We ran HSE on BaVF5 (P212121) and found that its sizes of the largest moments within atomic spheres (V) is 1.51 μB.
We ran HSE on Cs6Fe3Br14 (P1) and found that its sizes of the largest moments within atomic spheres (Fe) is 4.10 μB and its sizes of the largest moments within atomic spheres (Br) is 0.14 μB.
We ran HSE on C12H19CuN5O2S (P-1) and found that its sizes of the largest moments within atomic spheres (Cu) is 0.65 μB.
When Rb3Li2RhF9 (P-3m1) is calculated with HSE, the sizes of the largest moments within atomic spheres (Rh) is 0.63 μB.
We ran HSE on Mn6O5F7 (P1) and found that its sizes of the largest moments within atomic spheres (Mn) is 4.05 μB and its sizes of the largest moments within atomic spheres (F) is 0.13 μB.
When Sr2YBiCu2O7 (Ima2) is calculated with HSE, the sizes of the largest moments within atomic spheres (Cu) is 0.68 μB.
We ran HSE on Rb2NaUF8 (I-4m2) and found that its sizes of the largest moments within atomic spheres (U) is 0.88 μB.
When Rb2KCrF6 (I4/m) is calculated with HSE, the sizes of the largest moments within atomic spheres (Cr) is 2.43 μB.
When Ca2TaMoO6 (P21/c) is calculated with HSE, the sizes of the largest moments within atomic spheres (Mo) is 1.67 μB.
When FrCoO2 (Cmcm) is calculated with HSE, the sizes of the largest moments within atomic spheres (Co) is 1.71 μB.
When La7AgMn8O23 (Amm2) is calculated with HSE, the sizes of the largest moments within atomic spheres (Mn) is 3.44 μB and the sizes of the largest moments within atomic spheres (O) is 0.19 μB.
We ran HSE on C7H5CuN5O3 (P-1) and found that its sizes of the largest moments within atomic spheres (Cu) is 0.76 μB.